HSE06 on r2SCAN+rVV10 geometries predicts that held-flat layered hexagonal Al₀.₇₅Sc₀.₂₅N with As on the anion site at 2.08% occupancy (fully relaxed Al₃₆Sc₁₂N₄₇As supercell, one special quasi-random structure) (remark: not checked against measurements) has an E − E_wz of 162.6 meV per formula unit.
r2SCAN+rVV10 predicts that cubic zinc-blende Al₀.₇₅Sc₀.₂₅N with 2.08% of the cations substituted by Zn and 2.08% by Zr (fully relaxed Al₃₄Sc₁₂ZrZnN₄₈ supercell, one special quasi-random structure) (remark: not checked against measurements) has an E − E_wz of 106.8 meV per formula unit.
HSE06 on r2SCAN+rVV10 geometries predicts that layered hexagonal (held flat) AlN with Ga on 12.5% of the cation sites and Gd on 12.5% of the cation sites (stress-free, one quasi-random Al36Ga6Gd6N48 cell) (remark: not checked against measurements) has an E − E_wz of 263.4 meV per formula unit.
r2SCAN+rVV10 gives planar-constrained hexagonal h-GaN with 12.5% of the cations replaced by Ca and 12.5% by Sn (fully relaxed Ga₃₆Ca₆Sn₆N₄₈ supercell, one special quasi-random structure) (remark: not checked against measurements) an E − E_wz of 345.5 meV per formula unit.